First-principles data

When a Zn atom (bonded to 5 O; 3.21 Å from the defect) at an O vacancy (charge +2; the missing O was bonded to 2 Ga and 1 Zn; nearest metals Ga at 1.9 Å, Zn at 1.9 Å, Ga at 2.0 Å, Zn at 3.2 Å and Zn at 3.3 Å) in amorphous InGaZnO4 (cooled at 3 K/ps) is calculated with r2SCAN (remark: not checked against measurements; a learned potential made the glass; without the cell's charged background, about 0.2 eV higher per unit of positive charge; with the core hole its sign may differ), the ΔEB(Zn 1s, initial state) with respect to the pristine-film Zn average is -0.33 eV and the initial-state zinc 1s core-electron binding energy minus that of the same atom without the defect is -0.09 eV.